{"formula": "a-In-Zn-O (cation ratio In:Zn = 1:1)", "case": "Zn atom (bonded to 5 O; 2.58 Å from the defect) at interstitial H (charge -1; as a hydroxyl; nearest metals Zn at 2.5 Å, Zn at 2.5 Å, Zn at 2.6 Å, In at 2.6 Å and In at 2.6 Å)", "xc": "r2SCAN", "remark": "not checked against measurements; a learned potential made the glass; metals trap two of the electrons, and in HSE06 such forms are almost never as stable as charge +1; without the cell's charged background, about 0.2 eV higher per unit of positive charge; with the core hole its sign may differ", "initial-state Zn 1s core-level shift (CLS) from the mean Zn binding energy in the defect-free film [eV]": -0.48, "defect-induced initial-state shift in the Zn 1s binding energy of the same atom [eV]": 0.17}
{"formula": "amorphous InGaZnO4", "case": "Zn atom (bonded to 4 O; 3.58 Å from the defect) at an O vacancy (charge +2; the missing O was bonded to 1 In, 1 Ga and 2 Zn; nearest metals Ga at 2.0 Å, Zn at 2.1 Å, Zn at 2.2 Å, In at 2.4 Å and Ga at 3.5 Å)", "xc": "r2SCAN", "remark": "not checked against measurements; a learned potential made the glass; without the cell's charged background, about 0.2 eV higher per unit of positive charge; with the core hole its sign may differ", "initial-state Zn 1s core-level shift (CLS) from the mean Zn binding energy in the defect-free film [eV]": 0.39, "defect-induced initial-state shift in the Zn 1s binding energy of the same atom [eV]": 0.41}
{"formula": "a-In–Ga–Zn–O with cation ratio In:Ga:Zn = 1:1:4", "case": "Zn atom (bonded to 4 O and 1 H; to 4 O without the defect; 1.74 Å from the defect) at interstitial H (charge -1; as H on metal; nearest metals Zn at 1.7 Å, Zn at 1.7 Å, In at 2.8 Å, Ga at 3.0 Å and Zn at 3.4 Å)", "xc": "r2SCAN", "remark": "not checked against measurements; a learned potential made the glass; usually not the lowest form at this charge; without the cell's charged background, about 0.2 eV higher per unit of positive charge; with the core hole its sign may differ", "initial-state Zn 1s core-level shift (CLS) from the mean Zn binding energy in the defect-free film [eV]": 0.03, "defect-induced initial-state shift in the Zn 1s binding energy of the same atom [eV]": 0.12}
{"formula": "a-In–Ga–Zn–O with cation ratio In:Ga:Zn = 4:2:3", "case": "Zn atom (neighbours O at 1.90, 1.98 and 2.03 Å; H at 1.82 Å; nearest metal Zn at 3.02 Å; 1.82 Å from the defect) at an O vacancy holding one H (charge +1; as H on metal; the missing O was bonded to 2 In and 2 Zn; nearest metals Zn at 1.8 Å, Zn at 1.9 Å, In at 2.0 Å, In at 2.6 Å and In at 3.7 Å)", "xc": "r2SCAN", "remark": "not checked against measurements; a learned potential made the glass; without the cell's charged background, about 0.2 eV higher per unit of positive charge; with the core hole its sign may differ", "initial-state Zn 1s core-level shift (CLS) from the mean Zn binding energy in the defect-free film [eV]": 0.59, "defect-induced initial-state shift in the Zn 1s binding energy of the same atom [eV]": 0.65}
{"formula": "a-In–Ga–Zn–O with cation ratio In:Ga:Zn = 1:3:6", "case": "Zn atom (bonded to 5 O; 3.57 Å from the defect) at an O vacancy (charge 0; the missing O was bonded to 2 Ga and 1 Zn; nearest metals Ga at 1.3 Å, Ga at 1.3 Å, Zn at 3.0 Å, Zn at 3.0 Å and Zn at 3.5 Å)", "xc": "r2SCAN", "remark": "not checked against measurements; a learned potential made the glass; includes a lasting rearrangement of the glass; with the core hole its sign may differ", "initial-state Zn 1s core-level shift (CLS) from the mean Zn binding energy in the defect-free film [eV]": -0.06, "defect-induced initial-state shift in the Zn 1s binding energy of the same atom [eV]": -0.08}
{"formula": "a-In–Ga–Zn–O with cation ratio In:Ga:Zn = 1:2:1", "case": "Zn atom (bonded to 4 O; to 5 O without the defect; 3.29 Å from the defect) at an O vacancy holding two H (charge 0; as two H on metals; the missing O was bonded to 1 In, 2 Ga and 1 Zn; nearest metals Zn at 1.9 Å, Ga at 2.0 Å, In at 2.2 Å, Ga at 3.0 Å and Ga at 3.2 Å)", "xc": "r2SCAN", "remark": "not checked against measurements; a learned potential made the glass; includes a lasting rearrangement of the glass; with the core hole its sign may differ", "initial-state Zn 1s core-level shift (CLS) from the mean Zn binding energy in the defect-free film [eV]": 0.03, "defect-induced initial-state shift in the Zn 1s binding energy of the same atom [eV]": 0.15}
{"formula": "a-In–Ga–Zn–O with cation ratio In:Ga:Zn = 5:1:3", "case": "Zn atom (bonded to 5 O; 3.97 Å from the defect) at an O vacancy holding one H (charge +1; as H on metal; the missing O was bonded to 1 Ga and 2 Zn; nearest metals Ga at 1.9 Å, Zn at 2.0 Å, Zn at 2.3 Å, In at 3.0 Å and Ga at 3.4 Å)", "xc": "r2SCAN", "remark": "not checked against measurements; a learned potential made the glass; without the cell's charged background, about 0.2 eV higher per unit of positive charge; with the core hole its sign may differ", "initial-state Zn 1s core-level shift (CLS) from the mean Zn binding energy in the defect-free film [eV]": 0.07, "defect-induced initial-state shift in the Zn 1s binding energy of the same atom [eV]": 0.12}
{"formula": "amorphous In-Ga-Zn oxide (In:Ga:Zn = 5:1:6)", "case": "Zn atom (bonded to 4 O; to 5 O without the defect; 1.90 Å from the defect) at an O vacancy (charge 0; the missing O was bonded to 1 In, 1 Ga and 2 Zn; nearest metals Ga at 1.7 Å, In at 1.8 Å, Zn at 1.9 Å, Zn at 2.8 Å and Zn at 2.9 Å)", "xc": "r2SCAN", "remark": "not checked against measurements; a learned potential made the glass; with the core hole its sign may differ", "initial-state Zn 1s core-level shift (CLS) from the mean Zn binding energy in the defect-free film [eV]": 0.62, "defect-induced initial-state shift in the Zn 1s binding energy of the same atom [eV]": 0.61}
{"formula": "amorphous In-Zn oxide (In:Zn = 1:5)", "case": "Zn atom (bonded to 4 O and 1 H; to 4 O without the defect; 1.86 Å from the defect) at an O vacancy holding one H (charge -1; as H on metal; the missing O was bonded to 4 Zn; nearest metals Zn at 1.8 Å, Zn at 1.9 Å, Zn at 2.1 Å, Zn at 2.7 Å and Zn at 3.1 Å)", "xc": "r2SCAN", "remark": "not checked against measurements; a learned potential made the glass; it may ionize in a larger cell; metals trap two of the electrons, and in HSE06 such forms are almost never as stable as charge +1; without the cell's charged background, about 0.2 eV higher per unit of positive charge; with the core hole its sign may differ", "initial-state Zn 1s core-level shift (CLS) from the mean Zn binding energy in the defect-free film [eV]": 0.64, "defect-induced initial-state shift in the Zn 1s binding energy of the same atom [eV]": 0.38}
{"formula": "a-In–Ga–Zn–O with cation ratio In:Ga:Zn = 2:1:2", "case": "Zn atom (bonded to 4 O; 3.95 Å from the defect) at an O vacancy holding one H (charge -1; as H on metal; the missing O was bonded to 1 In, 1 Ga and 1 Zn; nearest metals Ga at 1.8 Å, Zn at 2.0 Å, In at 2.5 Å, Zn at 3.0 Å and Zn at 3.3 Å)", "xc": "r2SCAN", "remark": "not checked against measurements; a learned potential made the glass; it may ionize in a larger cell; metals trap two of the electrons, and in HSE06 such forms are almost never as stable as charge +1; includes a lasting rearrangement of the glass; without the cell's charged background, about 0.2 eV higher per unit of positive charge; with the core hole its sign may differ", "initial-state Zn 1s core-level shift (CLS) from the mean Zn binding energy in the defect-free film [eV]": 0.10, "defect-induced initial-state shift in the Zn 1s binding energy of the same atom [eV]": -0.01}
{"formula": "amorphous In-Zn oxide (In:Zn = 1:2)", "case": "Zn atom (bonded to 4 O; 2.98 Å from the defect) (the lower in shift of 2 such) at an O vacancy (charge 0; the missing O was bonded to 2 In and 2 Zn; nearest metals In at 1.5 Å, Zn at 1.9 Å, In at 2.6 Å, Zn at 3.0 Å and Zn at 3.0 Å)", "xc": "r2SCAN", "remark": "not checked against measurements; a learned potential made the glass; with the core hole its sign may differ", "initial-state Zn 1s core-level shift (CLS) from the mean Zn binding energy in the defect-free film [eV]": 0.55, "defect-induced initial-state shift in the Zn 1s binding energy of the same atom [eV]": 0.10}
{"formula": "amorphous In-Zn oxide (In:Zn = 1:3)", "case": "Zn atom (bonded to 4 O; 2.47 Å from the defect) at interstitial H (charge -1; as H on metal; nearest metals Zn at 1.7 Å, Zn at 1.7 Å, Zn at 2.5 Å, Zn at 2.7 Å and Zn at 2.8 Å)", "xc": "r2SCAN", "remark": "not checked against measurements; a learned potential made the glass; usually not the lowest form at this charge; without the cell's charged background, about 0.2 eV higher per unit of positive charge; with the core hole its sign may differ", "initial-state Zn 1s core-level shift (CLS) from the mean Zn binding energy in the defect-free film [eV]": -0.09, "defect-induced initial-state shift in the Zn 1s binding energy of the same atom [eV]": -0.16}
{"formula": "a-Ga-Zn-O (cation ratio Ga:Zn = 1:1)", "case": "Zn atom (bonded to 4 O; 3.48 Å from the defect) at an O vacancy (charge 0; the missing O was bonded to 3 Ga; nearest metals Ga at 1.5 Å, Ga at 1.7 Å, Ga at 2.7 Å, Zn at 3.1 Å and Zn at 3.2 Å)", "xc": "r2SCAN", "remark": "not checked against measurements; a learned potential made the glass; with the core hole its sign may differ", "initial-state Zn 1s core-level shift (CLS) from the mean Zn binding energy in the defect-free film [eV]": -0.14, "defect-induced initial-state shift in the Zn 1s binding energy of the same atom [eV]": -0.09}
{"formula": "a-Ga-Zn-O (cation ratio Ga:Zn = 1:2)", "case": "Zn atom (bonded to 4 O; 3.94 Å from the defect) at interstitial H (charge -1; as a hydroxyl; nearest metals Zn at 2.3 Å, Zn at 2.4 Å, Ga at 2.6 Å, Ga at 2.6 Å and Ga at 2.9 Å)", "xc": "r2SCAN", "remark": "not checked against measurements; a learned potential made the glass; metals trap two of the electrons, and in HSE06 such forms are almost never as stable as charge +1; without the cell's charged background, about 0.2 eV higher per unit of positive charge; with the core hole its sign may differ", "initial-state Zn 1s core-level shift (CLS) from the mean Zn binding energy in the defect-free film [eV]": 0.14, "defect-induced initial-state shift in the Zn 1s binding energy of the same atom [eV]": 0.08}
{"formula": "a-In–Ga–Zn–O with cation ratio In:Ga:Zn = 2:3:1", "case": "Zn atom (bonded to 5 O; 2.77 Å from the defect) at interstitial H (charge +1; as a hydroxyl; nearest metals Ga at 2.4 Å, Zn at 2.8 Å, In at 2.8 Å, In at 3.4 Å and In at 3.5 Å)", "xc": "r2SCAN", "remark": "not checked against measurements; a learned potential made the glass; without the cell's charged background, about 0.2 eV higher per unit of positive charge; with the core hole its sign may differ", "initial-state Zn 1s core-level shift (CLS) from the mean Zn binding energy in the defect-free film [eV]": 0.74, "defect-induced initial-state shift in the Zn 1s binding energy of the same atom [eV]": 0.57}
{"formula": "a-In–Ga–Zn–O with cation ratio In:Ga:Zn = 4:1:1", "case": "Zn atom (bonded to 5 O; to 4 O without the defect; 3.07 Å from the defect) at an O vacancy holding one H (charge -1; as H on metal; the missing O was bonded to 3 In and 1 Ga; nearest metals In at 1.6 Å, In at 1.7 Å, In at 2.5 Å, In at 3.3 Å and In at 3.4 Å)", "xc": "r2SCAN", "remark": "not checked against measurements; a learned potential made the glass; it may ionize in a larger cell; metals trap two of the electrons, and in HSE06 such forms are almost never as stable as charge +1; without the cell's charged background, about 0.2 eV higher per unit of positive charge; with the core hole its sign may differ", "initial-state Zn 1s core-level shift (CLS) from the mean Zn binding energy in the defect-free film [eV]": -0.47, "defect-induced initial-state shift in the Zn 1s binding energy of the same atom [eV]": -0.37}